Simulation summary

Crystal	Space group	System	Theory	Electron effective mass [m₀]
trigonal CsRb2K(TeO3)2	P-3, #147	-	r²SCAN+rVV10	1.41
Mg2ZnBeTe4	I-4	-	r²SCAN+rVV10, without spin-orbit coupling, over all directions	0.41
rhombohedral TlIn3(BO3)4	R-3c, #167	-	r²SCAN+rVV10	0.50
Cs2GeSe3	C2/m	-	r²SCAN+rVV10, without spin-orbit coupling, over all directions	1.91
Hf3GeO8	P-43m	carriers: electrons	HSE06 with spin-orbit coupling where it matters, over all directions	1.60
LiNbO3-type magnesium metastannate	-	-	HSE06 with spin-orbit coupling where it matters, over all directions	0.33
SrB4O7	Pmn21	-	HSE06 with spin-orbit coupling where it matters, over all directions	1.29
orthorhombic Ga2SiO5	Pnma, #62	carriers: electrons	HSE06 with spin-orbit coupling where it matters, over all directions	0.37
trigonal ZnBe2N2 (zinc beryllium nitride)	P-3m1, #164	-	HSE06 with spin-orbit coupling where it matters, over all directions	0.68
CuMgBeAlS4	I-4	-	r²SCAN, without spin-orbit coupling, over all directions	0.43
Pb(SO4)F2	P21/c	-	r²SCAN+rVV10	0.80
orthorhombic LiMg2AlV4O8	C222, #21	-	r²SCAN+U, without spin-orbit coupling, over all directions	0.46